- CsCeTeS (P-6m2): r²SCAN+rVV10 shifted to the HSE06 gap theoretical E_onset − E_g 0.07 eV, direct-transition absorption onset at α = 10 × 10⁴ cm⁻¹ 3.67 eV, α_dir(589 nm) 0.00 per μm, theoretical maximum power conversion efficiency of a 0.5 μm thick solar cell from direct absorption 10.1 %
- NaBi2FeO6 (R3): HSE06 largest sphere-integrated Fe moment magnitude 4.01 Bohr magnetons, largest sphere-integrated O moment magnitude 0.11 Bohr magnetons
- MgInF3 (Pm-3m): r²SCAN ΔE_hull 95 meV atom⁻¹, E_coh per atom 4.30 eV atom⁻¹, mass per unit volume 4.82 g/cm3
- C9H8N2S5 (P-1): HSE06 theoretical band gap E_g 2.8 eV
- LaNiCuP2 (I-4m2): r²SCAN CIE L* 70, a* 4, b* (CIELAB color) -1, C* (CIELAB color) 4
- BaNi2Ga9 (P6/mmm): r²SCAN atomic volume 18 A^3/atom
- Na2Cu(NO3)4 (P21/c): r²SCAN+U magnetization 0.048 T
- Zr5Co2Pt (I4/mcm): r²SCAN shortest Co–Co distance 2.55 Å, closest Zr–Co contact distance 2.66 Å, closest Zr–Pt contact distance 2.90 Å
- TlHgIrF6 (P-31c): r²SCAN shifted to the HSE06 gap with spin–orbit coupling theoretical E_onset − E_g 0.21 eV, direct-transition absorption onset at α = 10 × 10⁴ cm⁻¹ 2.22 eV, α_dir(589 nm) 0.00 per μm, theoretical maximum power conversion efficiency of a 0.5 μm thick solar cell from direct absorption 15.6 %
- BaCuGaF6 (C2): r²SCAN shifted to the HSE06 gap refractive index extrapolated to infinite wavelength 1.51, ε_inf 2.27, refractive index at a wavelength of 589 nm 1.52, zero-frequency electronic birefringence Δn(0) 0.025, birefringence at a wavelength of 589 nm 0.031, constringence 46
- LaAg2Al10 (Fmmm): r²SCAN plasma energy ħω_p 6.15 eV, rms Fermi velocity ⟨v_F²⟩^(1/2) 8.50 ×10⁵ m/s, interconnect figure of merit ρλ 11.7 ×10⁻¹⁶ Ω m², smallest principal plasma frequency 4.70 eV, ω_p,max 7.43 eV, resistivity scaling figure of merit ρλ for the best axis 8.43 ×10⁻¹⁶ Ω m²
- Cu3SbS4 (P-43m): r²SCAN CIE L* 58, a* 5, b* (CIELAB color) -1, C* (CIELAB color) 5
- YNiRu2Ga4 (R-3m): r²SCAN Im ε_inter at ħω = 0.5 eV 57, Im ε_inter at ħω = 0.75 eV 36, Im ε_inter at ħω = 1 eV 29, Im ε_inter at ħω = 1.25 eV 28, Im ε_inter at ħω = 1.5 eV 24, Im ε_inter at ħω = 2 eV 18
- La11Y5O24 (C2): r²SCAN bulk modulus divided by modulus of rigidity 2.65, P-wave velocity V_P 5.75 km/s, v_t 2.88 km/s, average elastic wave velocity v_m 3.23 km/s, Debye temperature T_D 372 K, minimal lattice thermal conductivity (k_min) 0.96 W/mK
- Sn5Te6 (C2/m): r²SCAN+rVV10 K_0 38 GPa
- Sc5Nb (Cmmm): r²SCAN magnetization 0.041 T, spin polarization at the Fermi level 19 %